Simulation summary

Within r2SCAN, monoclinic Pt4 Rh1 Ti1 (space group #12) is found to have a real dielectric function ε1(633 nm) of -6.1 and an imaginary permittivity ε″ at 633 nm of 35.
Within r2SCAN+U, monoclinic O9 Sn1 V3 (space group #9) is found to have a magnetization M of 0.08 μB per atom.